First-principles data

With r2SCAN+rVV10, we obtain for the (10-10) surface of PdNiF6 (R-3) (4.3 Å film) (remark: doubtful: it includes the strain energy of another functional's geometry) a surface energy of 0.91 J/m2.
With rMS-RPBEl, we obtain for the (001) surface of La3GeS2 (Immm) (18.8 Å film) (remark: doubtful: it includes the strain energy of another functional's geometry) a surface energy of 0.70 J/m2.
With PBEsol, we obtain for the (010) surface of Sc2VC2 (C2/c) (19.3 Å film) a surface energy of 2.22 J/m2.
Calculations on the V5Pd(100) surface (C2/m) (13.3 Å film) with SevenNet-l3i5 (machine-learned potential) yield a surface energy of 2.92 J/m2.
Calculations on the (010) surface of CuCdAlTe3 (Cm) (8.7 Å film) with SOGGA (remark: doubtful: it includes the strain energy of another functional's geometry) yield a surface energy of 0.35 J/m2.
Calculations on the (11-20) surface of Cr2RhN (R3m) (4.0 Å film) with PBEsol yield a surface energy of 2.82 J/m2.
With r2SCAN, we obtain for the GeSiC(010) surface (Cm) (6.6 Å film) a surface energy of 1.32 J/m2.
With HSE06, we obtain for the CaMg2AsSb(11-20) surface (P3m1) (13.5 Å film) a surface energy of 0.72 J/m2.
Calculations on the WIr2Al(110) surface (P4/mmm) (6.0 Å film) with PET-MAD-S 1.6 (machine-learned potential) yield a surface energy of 3.07 J/m2.
With HISS, we obtain for the TiAu2(101) surface (I4/mmm) (12.7 Å film) (remark: doubtful: it includes the strain energy of another functional's geometry) a surface energy of 1.97 J/m2.
With PET-OMat-S (machine-learned potential), we obtain for the BaIr(11-20) surface (P6_3/mmc) (7.9 Å film) a surface energy of 0.69 J/m2.
Calculations on the LaRhGa(10-10) surface (P-62m) (18.4 Å film) with MS-PBEl (remark: doubtful: it includes the strain energy of another functional's geometry) yield a surface energy of 1.08 J/m2.
Calculations on the RbSb(001) surface (P2_12_12_1) (12.7 Å film) with PBEsol yield a surface energy of 0.16 J/m2.
With LDA, we obtain for the BaCaCdAs2(100) surface (Cmc2_1) (4.4 Å film) (remark: doubtful: it includes the strain energy of another functional's geometry) a surface energy of 0.88 J/m2.
With HSE06, we obtain for the WVO4(100) surface (Pmn2_1) (5.6 Å film) (remark: doubtful: it includes the strain energy of another functional's geometry) a surface energy of 1.00 J/m2.
Calculations on the FeCo6Ga3(010) surface (P2_1/m) (6.0 Å film) with SevenNet-l3i5 (machine-learned potential) yield a surface energy of 1.67 J/m2.
Calculations on the LaRhSi(001) surface (P2_13) (12.7 Å film) with r2SCAN+D3(BJ)+SOC yield a surface energy of 1.70 J/m2.
Calculations on the TiNi5(010) surface (Cmmm) (5.3 Å film) with LDA (remark: doubtful: it includes the strain energy of another functional's geometry) yield a surface energy of 3.02 J/m2.
Calculations on the BiInS3(001) surface (Pnma) (13.0 Å film) with r2SCAN+SOC yield a surface energy of 0.12 J/m2.
Calculations on the LaCoNiAs2(100) surface (I-4m2) (8.1 Å film) with SevenNet-0 (machine-learned potential) yield a surface energy of 0.88 J/m2.
With HSE06, we obtain for the (010) surface of Hf2RuPdBi2 (I-42d) (9.0 Å film) (remark: doubtful: it includes the strain energy of another functional's geometry) a surface energy of 1.41 J/m2.
With r2SCAN+rVV10, we obtain for the RuRhCoAl3(11-20) surface (P3m1) (8.3 Å film) (remark: doubtful: it includes the strain energy of another functional's geometry) a surface energy of 2.74 J/m2.
With r2SCAN+rVV10, we obtain for the Zr2Fe3Si(10-10) surface (P6_3/mmc) (4.3 Å film) (remark: doubtful: it includes the strain energy of another functional's geometry) a surface energy of 2.63 J/m2.
Calculations on the FeCo2Pt5Ni2(110) surface (P4/mmm) (7.6 Å film) with PBEsol yield a surface energy of 2.51 J/m2.